With PBEsol+D3(BJ)+SOC, we obtain for rocksalt mercury sulfide [Fm-3m] (under 4 GPa) a mean density of states in a window of roughly ±0.2 eV centred on EF of 0.419 states/eV per atom and an average vF of 6.430 10⁵ m/s.

Calculations on rhombohedral perovskite LaCuO3 with DFT-LDA yield a mean density of states in a window of roughly ±0.2 eV centred on EF of 0.281 states/eV per atom.

With r2SCAN meta-GGA, we obtain for MoReS4 [Pm] (+1% uniaxial deformation along [100]) a mean density of states in a window of roughly ±0.2 eV centred on EF of 0.502 states/eV per atom.

Calculations on ordered In0.25Al0.75 [P-6m2] (lattice parameters set to CdAl3 values) with DFT-LDA (remark: doubtful) yield a mean density of states in a window of roughly ±0.2 eV centred on EF of 0.409 states/eV per atom and an average vF of 12.04 10⁵ m/s.